First-principles data

Q: What does r2SCAN+rVV10 give for a surface Ru atom (bonded to 2 H and 9 Ru; level with the adsorbate-free surface's top heavy atom) beside intact adsorbed Zr(NMe2)4 on (0001) surface of ruthenium with every fcc hollow occupied by one hydrogen atom (adsorption density 0.99 nm⁻²) (remark: partly dissociated, with a bond stretched by over 18%; a bond of the surface opens)?
A: The Ru-H bond length (min) is 1.88 Å, the largest bond length d(Ru–H) is 1.89 Å, the lower end of the Ru–Ru bond-length range is 2.59 Å and the longest Ru–Ru bond length is 2.72 Å.